{"compound": "Ti3Co5B2", "space_group": "P4/mbm", "method": "r2SCAN", "formation energy [eV atom⁻¹]": -0.48}
{"compound": "Sr2AlS3", "space_group": "P21", "method": "r2SCAN", "formation energy [eV atom⁻¹]": -1.92}
{"compound": "Cr2RuSb6", "space_group": "P21/c", "method": "r2SCAN+rVV10", "formation energy [eV atom⁻¹]": -0.14}
{"compound": "Ir2 O7 Si1", "space_group": "P2221, orthorhombic", "method": "r2SCAN+rVV10", "formation energy [eV atom⁻¹]": -1.44}